## HfMgZnZr [#99]
PET-OMat-S (machine-learned potential) results
second-order elastic constant C44: 61.92 GPa
Poisson's ratio from the Hill-averaged bulk and shear moduli: 0.268
polycrystalline longitudinal elastic wave velocity vl: 4.063 km s⁻¹
transverse wave speed cT in a polycrystalline solid: 2.288 km s⁻¹
θD from the mean sound velocity: 276.8 K

## Al2C2Hf3V [#156]
PET-OMat-S (machine-learned potential) results
second-order elastic constant C44: 103.1 GPa
Poisson's ratio from the Hill-averaged bulk and shear moduli: 0.216
polycrystalline longitudinal elastic wave velocity vl: 5.567 km s⁻¹
transverse wave speed cT in a polycrystalline solid: 3.351 km s⁻¹
θD from the mean sound velocity: 442.1 K